MnCo<sub>3</sub> intermetallic (R-3m)
functional: MEAM (force field)
B<sub>0</sub>: 190 GPa

BeHg<sub>2</sub>Zn intermetallic (P2<sub>1</sub>), ε = -1.5% along [001], all other strain components zero
functional: PBE+D3
density of states within about 0.2 eV of the Fermi energy: 0.276 states/eV per atom